First-principles data

crystal; space group; case; theory; remark; formation energy E_f [eV]
HfTi9Ge6; P312, trigonal; neutral Ti vacancy (VTi) (site 4 of 4), pure-element reservoirs, 32-atom supercell; optPBE-vdW; doubtful: it includes the strain energy of another functional's geometry; 2.0
Zr4Co7Ge6; Im-3m; neutral Co vacancy (6-fold site), 34-atom cell, from the pure elements; SevenNet-0 (machine-learned potential); -; 0.6
CuGaSi2O6; R3, rhombohedral; neutral Cu-on-Si antisite defect (CuSi) (site 1 of 2), pure-element reservoirs, 40-atom supercell; PET-OMat-S (machine-learned potential); -; 4.3
NbW2Mo3Co7; R3m, rhombohedral; neutral Co-on-Nb antisite defect (CoNb), pure-element reservoirs, 52-atom supercell; MACE-MPA-0 (machine-learned potential); -; 0.6
ZrPt5As; P4/mmm, tetragonal; neutral native Pt interstitial (Pt_i), pure-element reservoirs, 28-atom supercell; rVV10; doubtful: it includes the strain energy of another functional's geometry; 3.2
Ta2CuAl5; P4/mmm; neutral Al vacancy (next to 8 Al and 4 Ta), 32-atom cell, from the pure elements; HSE; doubtful: it includes the strain energy of another functional's geometry; 3.3
YHfPt6; P4/mmm, tetragonal; neutral Y vacancy (VY), pure-element reservoirs, 32-atom supercell; BEEF-vdW; doubtful: it includes the strain energy of another functional's geometry; 4.8
ScCuZnAl; F-43m; neutral Sc-on-Cu antisite, 32-atom cell, from the pure elements; r²SCAN; -; 1.8